r2SCAN meta-GGA gives orthorhombic PtAuZn (Amm2) an optical dielectric constant (real part, 633 nm) of -6.4 and an imaginary part of the dielectric function at 633 nm of 18.

r2SCAN+rVV10 predicts that C22H26N4O2S2 (P-1) has a number of electrons in occupied 2p states per N atom of 3.6, a barycentre of the filled part of the N 2p band referenced to the valence band edge Ev of -6.03 eV, a number of electrons in occupied 3p states per S atom of 4.4 and a barycentre of the filled part of the S 3p band referenced to the valence band edge Ev of -1.14 eV.

r2SCAN+rVV10 gives K2CdSnCl6 (R3) a calculated smallest direct band-gap energy Eg,dir of 3.16 eV and a calculated energy gap including spin-orbit interaction of 2.64 eV.

HSE06 hybrid DFT gives rhombohedral Sr₂Ca(PO₄)₂ (R3̄m) a calculated smallest direct band-gap energy Eg,dir of 7.57 eV and a calculated energy gap including spin-orbit interaction of 7.40 eV.

r2SCAN meta-GGA gives tetragonal Ca₂Ni₃CuGe₄ (P4̄m2) an abs. cross section per particle volume (small sphere in water, 400–700 nm) of 30 μm²/μm³ and an abs. cross section per particle volume (small sphere in water, 700–1350 nm) of 4.9 μm²/μm³.

r2SCAN meta-GGA predicts that orthorhombic LaYRh₂In₄ (Amm2) has a number of electrons in occupied 5d states per La atom of 2.2, a mean energy of the filled lanthanum 5d states measured from the Fermi level of -2.66 eV, a number of electrons in occupied 4f states per La atom of 0.2, a mean energy of the filled lanthanum 4f states measured from the Fermi level of -1.76 eV, a number of electrons in occupied 4d states per Y atom of 1.9 and a mean energy of the filled yttrium 4d states measured from the Fermi level of -2.50 eV.

r2SCAN meta-GGA predicts that orthorhombic ordered Hf₀.₅Ti₁.₅Ni (Cmcm) has a product of resistivity and electron mean free path along the least favourable axis of 23.4 ×10⁻¹⁶ Ω m² and a transport spin polarization Pt of -11 %.

r2SCAN meta-GGA gives tetragonal NbFe₉Al₂ (P4/mmm) a product of resistivity and electron mean free path along the least favourable axis of 32.8 ×10⁻¹⁶ Ω m² and a transport spin polarization Pt of 13 %.

r2SCAN+rVV10 predicts that triclinic CAs₂O₅ (P1) has an effective electron mass at 22° to the [110] direction of 1.8 m0, an effective electron mass at 17° to the [11̄1̄] direction of 3.0 m0 and an effective electron mass at 19° to the [011̄] direction of 4.4 m0.

r2SCAN meta-GGA gives CaMg4Si2 (P42/mnm) a wavelength of the dip in reflectivity of 410 nm and a dip reflectivity R_dip of 55 %.

r2SCAN shifted to the HSE06 gap gives KLi2CrH6 (Pnnm) a direct absorption edge (α = 1 μm⁻¹) of 4.16 eV, a calculated absorption onset relative to the band gap of 0.22 eV, a direct absorption edge (α = 10 μm⁻¹) of 4.57 eV, an α_direct at λ = 589 nm of 0.00 per μm and an ideal PCE at 0.5 μm absorber thickness (direct transitions only) of 0.0 %.

r2SCAN meta-GGA gives tetragonal Sr₂Ga₇Si (P4̄m2) a stiffness coefficient c11 of 80.5 GPa, a stiffness coefficient c12 of 57.7 GPa, a stiffness coefficient c13 of 34.9 GPa, a stiffness coefficient c33 of 122 GPa, a stiffness coefficient c44 of 43.2 GPa and a stiffness coefficient c66 of 29.7 GPa.

r2SCAN+rVV10 gives triclinic C₆H₁₃NO₂ (P1) a number of electrons in occupied 2p states per N atom of 3.9 and a barycentre of the filled part of the N 2p band referenced to the valence band edge Ev of -6.69 eV.

r2SCAN meta-GGA predicts that orthorhombic Y₂Fe₃Ge₅ (Ibam) has an electric field gradient Vzz at Y of 3.40 ×10²¹ V/m² and an yttrium electric field gradient (EFG) asymmetry parameter of 0.11.

r2SCAN shifted to the HSE06 gap gives trigonal Ba₃CeSn₂O₉ (P3̄m1) a long-wavelength index of refraction of 2.00, a high-frequency relative permittivity of 4.00, a real part of the complex refractive index at 589 nm of 2.04, a long-wavelength Δn of 0.004, a birefringence at 589 nm of 0.004 and an Abbe value of 31.

r2SCAN meta-GGA predicts that AgMgSe2 (P4/mmm) has a L* of 67, a CIE 1976 a* coordinate of -3, a colour coordinate b* of 61 and a CIELAB chroma C* of 62.

r2SCAN meta-GGA predicts that tetragonal Mg₂Ru₂Ga (P4/mbm) has a ⟨V_Bader⟩(Mg) of 6.2 Å³, a ⟨V_Bader⟩(Ru) of 26.7 Å³ and a ⟨V_Bader⟩(Ga) of 18.3 Å³.

r2SCAN meta-GGA gives orthorhombic KPbIF₂ (Cmcm) a number of electrons in occupied 3p states per K atom of 6.0, a barycentre of the filled part of the K 3p band referenced to the valence band edge Ev of -12.00 eV, a number of electrons in occupied 6s states per Pb atom of 1.9, a barycentre of the filled part of the Pb 6s band referenced to the valence band edge Ev of -5.92 eV, a number of electrons in occupied 6p states per Pb atom of 0.9 and a barycentre of the filled part of the Pb 6p band referenced to the valence band edge Ev of -3.38 eV.

r2SCAN meta-GGA gives Sr6ZnRu2O12 (C2/m) an E_above_hull of 0.0 meV atom⁻¹, an E_coh of 5.21 eV per atom and a D_calc of 5.63 g/cm3.

r2SCAN meta-GGA gives Sr3Pd4Ga4 (I-43m) an abs. cross section per particle volume (small sphere in water, 400–700 nm) of 29 μm²/μm³ and an abs. cross section per particle volume (small sphere in water, 700–1350 nm) of 4.8 μm²/μm³.

r2SCAN meta-GGA gives BaIrAgGa2 (P4/mmm) a shear modulus G of 29.0 GPa, a Young modulus of 77.6 GPa, a ν of 0.34, a D_calc of 7.88 g/cm3, a bulk modulus −V(∂P/∂V) of 78.6 GPa and a universal anisotropy factor AU of 14.

r2SCAN meta-GGA predicts that monoclinic Li₃RhPa₂Se₆ (C2/m) has a Rh local moment of 0.17 Bohr magnetons and a Pa local moment of 0.74 Bohr magnetons.

GW (G0W0@r2SCAN) predicts that tetragonal ordered CuGa₀.₅Al₀.₅Te₂ (I4̄2m) has a Z_VBM of 0.73 and a Z_CBM of 0.76.

r2SCAN+rVV10 predicts that monoclinic Ta₂IrSe₆ (C2/m) has a shear modulus G of 22.7 GPa, a Young modulus of 57.4 GPa, a ν of 0.27, a D_calc of 8.49 g/cm3, a bulk modulus −V(∂P/∂V) of 33.8 GPa and a universal anisotropy factor AU of 5.6.

r2SCAN+rVV10 gives Cs3K2CuSb2 (R-3m) a formation energy from the elements of -0.5 eV per atom.

HSE06 hybrid DFT predicts that orthorhombic NaBa₂Cu₃O₆ (Fmmm) has a calculated smallest direct band-gap energy Eg,dir of 2.04 eV.

r2SCAN+rVV10 gives RbNaInCl3 (P21/m) an electron effective mass of 1.10 m0.

r2SCAN meta-GGA gives MgRh4Zn2In (P4/mmm) a mean atomic volume of 14 Å3/atom.

r2SCAN meta-GGA gives monoclinic La₃Pd₄Ga₂ (C2/m) a bulk modulus B0 of 86 GPa.

r2SCAN meta-GGA gives AmCmV2O8 (I-4m2) a mean atomic volume of 14 Å3/atom.

r2SCAN meta-GGA gives monoclinic Ba₂Pd₆PtGe (C2/m) a reflectivity at 450 nm of 51 %, a reflectivity at 550 nm of 53 %, a reflectivity at 633 nm of 54 % and a reflectivity at 650 nm of 54 %.

r2SCAN meta-GGA gives orthorhombic SrNbH₅ (Pnnm) a distance between the nearest niobium and hydrogen atoms of 1.90 Å and a distance between the nearest strontium and hydrogen atoms of 2.52 Å.